Calculated properties

zinc-blende InBi, (1 1 0) slab, film 11.8 angstroms in thickness | revPBE (remark: doubtful: it includes the strain energy of another functional's geometry) | surface energy 0.17 J/m2
pyrite-type ZnSe2, (1 1 0) slab, film 6.6 angstroms in thickness | HSE06@PBE | computed band gap 1.63 eV